Computed values

With hybrid DFT (HSE06), we obtain for zinc iron gallium oxide (Zn3Fe8GaO16) (space group Pm, #6) a largest unsigned sphere-projected magnetic moment among iron sites of 4.04 μ_B and a largest unsigned sphere-projected magnetic moment among oxygen sites of 0.30 μ_B.